First-principles data

Within r2SCAN, Hf4TaNbSe6Te6 (P1) is found to have a density of states within about 0.4 eV of the Fermi energy of 0.390 states/eV per atom. Within HSE06, AgIn5 (I4/mcm) is found to have a density of states within about 0.4 eV of the Fermi energy of 0.354 states/eV per atom.